Computed values

We ran r2SCAN meta-GGA on a Ga atom (neighbours O at 1.79, 1.80, 1.85 and 1.95 Å; nearest metal Ga at 2.73 Å; 2.97 Å from the defect) at interstitial H (charge +1; as a hydroxyl; nearest metals Ga at 2.4 Å, In at 2.6 Å, Ga at 2.7 Å, Ga at 2.9 Å and Ga at 3.0 Å) in amorphous indium-gallium oxide (1:5 In:Ga) (remark: such values missed their lab check; a learned potential made the glass) and found that its ⁷¹Ga quadrupole coupling C_Q (eQV_zz/h) is 25.1 MHz and its electric field gradient asymmetry parameter is 0.56.
When a Ga atom (bonded to 4 O; 3.46 Å from the defect) at an O vacancy holding one H (charge +1; as H on metal; the missing O was bonded to 3 Ga; nearest metals Ga at 1.8 Å, Ga at 2.1 Å, Ga at 2.9 Å, Ga at 3.1 Å and Ga at 3.7 Å) in amorphous gallium-zinc oxide (5:1 Ga:Zn) is calculated with r2SCAN meta-GGA (remark: such values missed their lab check; a learned potential made the glass; includes a lasting rearrangement of the glass), the ⁷¹Ga quadrupole coupling C_Q (eQV_zz/h) is 16.7 MHz and the electric field gradient asymmetry parameter is 0.73.